DFT results

compound	space group	system	method	remark	result
wurtzite ZnO	P63mc	Cu on Zn's site next to interstitial Li, in its lowest form at each charge	r²SCAN	not checked against measurements	lowest principal value of the defect elastic dipole, q = +1, Fermi energy at the valence-band maximum (expansion positive) 3.6 eV; elastic dipole P_mid (intermediate eigenvalue, positive for outward expansion of the crystal), charge +1, E_F = VBM 5.2 eV; largest elastic dipole eigenvalue at charge +1, Fermi energy at the valence-band maximum (positive if the lattice expands) 7.1 eV
amorphous oxide of In and Zn in the atomic ratio 1:1	-	Zn atom (bonded to 4 O at 1.93 to 1.98 Å) (the lower in coupling of 2 such), melt-quench model no. 3, without defects	r²SCAN	such values missed their lab check; a learned potential made the glass	C_Q(⁶⁷Zn) 19.1 MHz; EFG tensor asymmetry 0.40
clean (001) face of TiSi2 in the C54 structure	-	Cl atom (bonded to Zr, and to Ti of the surface; Cl-Zr 2.77 Å, Cl-surface Ti 2.64 Å; one of 2 alike) of intact adsorbed ZrCl4, surface coverage 0.64 nm⁻²	r2SCAN on r2SCAN+rVV10 geometries	the thin slab distorts; the surface is metastable, as it has a lower form; partly dissociated, with a bond stretched by over 18%	Bader effective charge of chlorine in the ground state -0.71 e; Bader charge on Cl in the core-hole state, including the charge of the hole -0.06 e; core-hole-induced increase in the adsorbate's Bader electron count (overestimates CT) 0.52
F on O's site in amorphous In-Ga oxide (In:Ga = 2:1)	-	at an O site originally bonded to In at 2.08 Å, In at 2.14 Å, In at 2.15 Å, In at 2.40 Å	DD-PBE0	a learned potential made the glass; not checked against measurements; one site in one model	E_CBM - E(+1/-1) -1.17 eV
a-TiO2 slab with 4.1 surface OH per nm²	-	reaction O-H* + Hf(OtBu)4 → O-Hf(OtBu)3* + tBuOH (Hf(OtBu)4 = tetrakis(tert-butoxo)hafnium), 1.46 nm² supercell, gas pressure 10 Pa	transition-state theory on rev-vdW-DF2//r2SCAN+rVV10	this method missed its lab check on sticking probabilities; an upper limit; no saddle was found; one patch of a glass that a learned potential made; the path is probably at a poor site	log10 of the reaction probability per impingement at T = 250 °C 0.0
4H-SiC	P63mc	interstitial Au, net spin 0 μB at charge +1 and 1 μB at charge 0, in a metastable form at charge +1	HSE06	one charge is never the lowest (negative U); such values missed their lab check	reorganisation energy λ for q = +1, starting at the q = 0 equilibrium geometry 0.68 eV; electron–phonon coupling strength (Huang–Rhys factor) in charge state +1, from the geometry of charge state 0 28; accepting-mode phonon energy ħΩ for charge state +1, along the +1/0 configuration coordinate 22 meV; reorganisation energy λ for q = 0, starting at the q = +1 equilibrium geometry 0.71 eV; electron–phonon coupling strength (Huang–Rhys factor) in charge state 0, from the geometry of charge state +1 27; accepting-mode phonon energy ħΩ for charge state 0, along the +1/0 configuration coordinate 23 meV
adsorbed H2 on Al3Sc(111) (mixed Al/Sc termination, N precoverage 13.8 nm⁻²)	-	A = 1.16 nm²	RPBE//rev-vdW-DF2	the same calculation in rev-vdW-DF2 missed its lab check on clean surfaces; the surface itself rearranges; the layer rearranges into a lower form than its reference; the layer is metastable; it binds differently on the clean surface	ΔE_ads relative to the clean surface (positive = weaker adsorption) 0.10 eV
superlattice of alternating (110) layers of rock-salt MgO and BeO	-	4 and 2 cation planes in turn, stress-free, space group P21, pseudocubic axes a ≤ b, single domain at 0 K and fixed strain	LDA	not checked against measurements; r2SCAN+rVV10 misses the rise in permittivity seen in real (Be,Mg)O films	static relative permittivity ε_r (lowest principal value) 7.12; intermediate principal static dielectric constant 11.9; largest eigenvalue of the static dielectric tensor 14.0
zinc-blende CdS	-	substitutional C impurity at the S site	r2SCAN with HSE06 band edges	-	zero-phonon line (ZPL) for hole capture at q = -1 1.15 eV; E_rel (h⁺ capture at q = -1) 0.40 eV; average phonon energy for hole capture in charge state -1 21 meV; Huang–Rhys factor (lower bound) for hole capture in the -1 charge state 19.4; classical barrier ΔE_b for non-radiative hole capture in the -1 charge state 0.35 eV; emission bandwidth at 300 K for hole capture by a center of charge -1 0.35 eV
aqueous-phase Ge-O bond scission by HF in the SiGe oxide model cluster GeF3-OSiH3	-	microsolvated by 3 extra waters, 1 mol/L etchant, associative route	LC-ωPBE-D3(BJ)/SMD//B3LYP-D4	this method missed its lab check	G_rel of the reactant complex (RC) at 25 °C, with the infinitely separated reactants set to zero 36.9 kJ mol⁻¹; ΔG of the first intermediate (adduct) vs. separated reactants at 25 °C -12.3 kJ mol⁻¹; Gibbs free energy of TS2 (Ge–F bond formation with H transfer) relative to the separated reactants at 25 °C 2.9 kJ mol⁻¹; free energy of intermediate 2 (an adduct) with respect to the isolated reactants at 25 °C -36.0 kJ mol⁻¹; Gibbs free energy of the third intermediate (adduct) relative to the separated reactants at 25 °C -45.0 kJ mol⁻¹; Gibbs free energy of the fourth intermediate (adduct) relative to the separated reactants at 25 °C -21.0 kJ mol⁻¹
bcc Mo(211) under a thin melt-quenched Ru layer	-	surface cell of 146 Å², layer of 33 atoms/nm², ensemble average over 2 samples	PBEsol + Boltzmann transport	the same calculation in r2SCAN missed its lab check; a learned potential made the layer; so thin a layer can crystallize, which makes the result depend on the cell; the samples are probably one ordered structure	non-specularity 1 − p of electron scattering (0 if specular) 0.656; excess resistivity × film thickness per surface, thick-film limit, mean over current directions 7.31 μΩ cm nm; thickness-normalised excess resistivity Δρ·d for one surface of a thick film, current in the [1-1-1] direction 6.45 μΩ cm nm; thickness-normalised excess resistivity Δρ·d for one surface of a thick film, current in the [01-1] direction 8.16 μΩ cm nm
amorphous In-Ga-Zn oxide (In:Ga:Zn = 2:1:1)	-	H atom (neighbours In at 1.88 Å (which has 5 O), In at 1.93 Å (4 O); nearest O at 2.52 and 2.66 Å) at interstitial H (charge -1; as H on metal; nearest metals In at 1.9 Å, In at 1.9 Å, In at 2.9 Å, Zn at 3.3 Å and Ga at 3.4 Å)	HSE06 on r2SCAN geometries	such values missed their lab check, which had only other elements; a learned potential made the glass; usually not the lowest form at this charge	²H quadrupole coupling constant C_Q 0.071 MHz; EFG tensor asymmetry 0.08
clean (100) surface of Si0.5Ge0.5 with a p(2×2) arrangement of buckled dimers	-	recoil ejection of Ge from the surface, kick along the outward normal to the Ge atom, which has 1 Ge-Ge and 2 Ge-Si bonds to the surface and lies 0.01 Å below the highest atom, 1.22 nm² cell at 0 K	r2SCAN molecular dynamics	not checked against measurements; from the kinematics of one elastic head-on hit from behind, so not a sputtering threshold	incident He ion energy E_i at which T_max reaches the recoil threshold 38.3 eV; incident Ne ion energy E_i at which T_max reaches the recoil threshold 11.1 eV; incident Ar ion energy E_i at which T_max reaches the recoil threshold 8.27 eV; incident Kr ion energy E_i at which T_max reaches the recoil threshold 7.61 eV; incident Xe ion energy E_i at which T_max reaches the recoil threshold 8.26 eV; min. e-beam energy for threshold recoil 208 keV
reaction Al(N(CH3)2)(acac)* → Al(N(CH3)2)* + acac* on Al-terminated RuAl(100)	-	acac: acetylacetonate	optB88-vdW//rev-vdW-DF2	this method puts whole depositions too far uphill	surface reaction energy ΔE, each adsorbate in its own cell 1.49 eV
hydrolytic Si–N scission by the acid H3O⁺(aq) in a Si(NH2)2F-NHSiH3 cluster representing silicon nitride	-	microsolvated by 6 extra waters, 1 mol/L etchant, associative route	r2SCAN-D4/SMD//B3LYP-D4	this method missed its lab check; in ωB97M-V/SMD it lies below a neighboring minimum, so is no barrier from that side	relative Gibbs energy of TS2 (2 H transfers, 25 °C, separated reactants = 0) -31.2 kJ mol⁻¹; relative Gibbs energy of TS5 (H transfer, 25 °C, separated reactants = 0) -58.7 kJ mol⁻¹
Si(100)-(2×1), with one H on each dimer atom versus methylated amorphous SiO2 (a model of SiOCH), with 2.8 Si-CH3 and 1.4 OH per nm²	-	initial uptake of Si2Cl6 after the inhibitor (dimethylamino)trimethylsilane (100 Pa; a full layer wherever it stays), under 10 Pa of precursor	transition-state theory on optB88-vdW//r2SCAN+rVV10 (no better than guessing on published processes)	r2SCAN+rVV10 missed its lab check on sticking probabilities; first steps on ideal surfaces, not a film's selectivity; one patch of a glass that a learned potential made; the limits are for a further step that takes 1 s or no time; the slab may have a lower form; this approach missed its lab check on selectivity; uptake on SiOCH may be too low	lower bound on log10 of the ratio of the uptake rate on H-terminated Si to that on SiOCH at 250 °C -3.3; lower bound on log10 of the ratio of the uptake rate on H-terminated Si to that on SiOCH at 400 °C -2.3; lower bound on log10 of the ratio of the uptake rate on H-terminated Si to that on SiOCH at 550 °C -1.7; upper limit of log10 selectivity (ratio of uptake rates) for H-terminated Si over SiOCH at 250 °C 0.0; upper limit of log10 selectivity (ratio of uptake rates) for H-terminated Si over SiOCH at 400 °C 0.2; upper limit of log10 selectivity (ratio of uptake rates) for H-terminated Si over SiOCH at 550 °C 0.4
unsupported 6-cation-layer (010) slab cleaved from ferroelectric o-ZrO2 (Pca21)	-	polar axis ∥ c, double-sided HF adsorption at 1 per 27 Å² per face	HSE06 on r2SCAN+rVV10 geometries	not checked against measurements; sensitive to the arrangement of H; the k-mesh can miss a band edge	electron affinity from the bulk CBM, averaged over both surfaces 3.51 eV
the gas-phase dissociation La(SH)3⁺ → La(SH)2 + SH⁺	-	-	ωB97M-V//ωB97X-D3(BJ)	not checked against measurements	energy of dissociation at 0 K 6.13 eV
zinc-blende GaAs	-	substitutional B impurity at the Ga site next to a Ga vacancy, charge -3, atom: B with 4 As at 2.13 to 2.19 Å, part of the defect	r2SCAN ΔSCF	such values missed their lab check, which had only other elements; one k-point can split like atoms by about 0.3 eV	B 1s core-level shift with respect to B_Ga in the 0 charge state -0.92 eV; initial-state term of ΔE_B(B 1s) (reference: B on the Ga site, defect charge 0) -0.94 eV; final-state screening term in ΔE_B(B 1s) relative to B_Ga(q = 0) 0.02 eV
α-cristobalite SiO2(101) with single silanols (one OH per surface Si) at 4.9 per nm²	-	reaction O-SiH(NMe2)2* + H2O → O-SiH(NMe2)(OH)* + HNMe2 (co-reactant's ligand exchange; following O-H* + SiH(NMe2)3 → O-SiH(NMe2)2* + HNMe2; the grafted Si is bonded to one O of the surface), surface supercell of 1.63 nm²	r2SCAN+rVV10	other bonds change too	ZPE correction to the reaction energy, separated reactants → separated products 0.06 eV
H + Li system (two neutral atoms in free space)	-	energies in the center-of-mass system, classical scattering by the repulsive branch of the lowest state identified	scalar-relativistic ωB97M-V	not checked against measurements	transport cross-section σ_tr at E = 100 eV 0.213 Å²; transport cross-section σ_tr at E = 300 eV 0.0568 Å²
pristine Pt(111)	-	tricarbonyl(trimethylenemethane)ruthenium adsorbed on a full inhibitor layer of ethanol (bound by EtOH → C2H5O* + ½ H2; 4.2 per nm²), less one molecule per cell,, 1.67 nm² supercell, gas pressure 10 Pa	transition-state theory on rev-vdW-DF2//r2SCAN+rVV10	not checked against measurements; with estimated vibrations	log10(equilibrium coverage) of the molecularly adsorbed species at 250 °C, as a fraction of sites and with reactions neglected -9.1
gaseous GeCl(OMe)	-	name: chloro(methoxo)germanium	B2GP-PLYP-D3(BJ)//ωB97X-D3(BJ)	not checked against measurements	IP_vert 10.28 eV; adiabatic ionization energy (AIE) 9.63 eV; EA_vert 0.38 eV; adiabatic electron affinity (EA_a) 0.75 eV; vertical detachment energy of the anion 1.17 eV
Si32C16O48H32 model of organosilicate glass (SiCOH) in which one bridge in four is CH2	-	one HCl molecule, at rest in the lowest-energy site of one cell, centered 2.61 Å from the nearest atom of the pristine glass, shortest contact H–O 2.00 Å	r2SCAN+rVV10	the glass is a bond-switching model	highest harmonic frequency of the guest (host atoms fixed) 2680 cm^-1; 2nd highest harmonic normal-mode frequency of the gas species with the glass network fixed 460 cm^-1; 3rd highest guest harmonic frequency in the frozen-host approximation 430 cm^-1; 4th highest harmonic frequency of the guest (host atoms fixed) 100 cm^-1; 5th highest harmonic frequency of the guest (host atoms fixed) 70 cm^-1; 6th highest harmonic frequency of the guest (host atoms fixed) 50 cm^-1